Calculated properties

HSE06, as a correction to r2SCAN+rVV10 predicts that a (110)-oriented chalcopyrite CuAlS2 surface (atoms: as cut) has an ionization potential from the HSE06 hybrid functional of 5.43 eV and an E_vac − E_C (HSE06) of 2.29 eV.
r2SCAN gives Ni4InSb (Cmcm, #63) an average volume per atom of 14 A^3/atom.